Computed values

With r²SCAN+rVV10, we obtain for KS2F9 in P-1, #2 a CB effective mass m_n* within the layers of 23 m_e, a density of states effective mass for electrons of 24 m_e, an effective conduction band density of states (300 K) of 2.9e+21 cm^-3, an energy separation to the next conduction band of 0.00 eV, a m_h of 12 m_e and a hole eff. mass (in-plane) of 10 m_e.
Calculations on AgHBr in Fmmm with r²SCAN+rVV10 yield a CB effective mass m_n* within the layers of 0.91 m_e, a density of states effective mass for electrons of 0.95 m_e, an effective conduction band density of states (300 K) of 2.3e+19 cm^-3, an energy separation to the next conduction band of 2.72 eV, a m_h of 3.0 m_e and a hole eff. mass (in-plane) of 2.7 m_e.
Calculations on ordered Hg0.5Cd0.5S in P21/m, #11 with r²SCAN+rVV10 yield a CB effective mass m_n* within the layers of 0.16 m_e, a density of states effective mass for electrons of 0.22 m_e, an effective conduction band density of states (300 K) of 2.6e+18 cm^-3, an energy separation to the next conduction band of 1.40 eV, a m_h of 0.41 m_e and a hole eff. mass (in-plane) of 0.28 m_e.
With r²SCAN+rVV10, we obtain for PbO in Fmm2 a CB effective mass m_n* within the layers of 0.37 m_e, a density of states effective mass for electrons of 1.3 m_e, an effective conduction band density of states (300 K) of 3.9e+19 cm^-3, an energy separation to the next conduction band of 0.91 eV, a m_h of 1.0 m_e and a hole eff. mass (in-plane) of 2.4 m_e.
Calculations on KOsOCl4 in C2/m with r²SCAN+rVV10 yield a CB effective mass m_n* within the layers of 15 m_e, a density of states effective mass for electrons of 9.1 m_e, an effective conduction band density of states (300 K) of 6.9e+20 cm^-3, an energy distance to the next-lowest conduction band with the same spin orientation of 0.56 eV, a m_h of 0.91 m_e and a hole eff. mass (in-plane) of 0.62 m_e.
Calculations on CoLiCl3 in P21/m, #11 with r²SCAN+U+rVV10 yield a CB effective mass m_n* within the layers of 35 m_e, a density of states effective mass for electrons of 19 m_e, an effective conduction band density of states (300 K) of 2.1e+21 cm^-3, an energy distance to the next-lowest conduction band with the same spin orientation of 0.01 eV, a m_h of 3.4 m_e and a hole eff. mass (in-plane) of 4.7 m_e.
With r²SCAN+rVV10, we obtain for SnCaI4 in P2/m, #10 a CB effective mass m_n* within the layers of 0.38 m_e, a density of states effective mass for electrons of 1.2 m_e, an effective conduction band density of states (300 K) of 3.2e+19 cm^-3, an energy separation to the next conduction band of 0.45 eV, a m_h of 1.2 m_e and a hole eff. mass (in-plane) of 0.95 m_e.
Calculations on C14H10CdO6 in P2/c, #13 with r²SCAN+rVV10 yield a CB effective mass m_n* within the layers of 2.5 m_e, a density of states effective mass for electrons of 3.9 m_e, an effective conduction band density of states (300 K) of 2e+20 cm^-3, an energy separation to the next conduction band of 0.12 eV, a m_h of 12 m_e and a hole eff. mass (in-plane) of 8.7 m_e.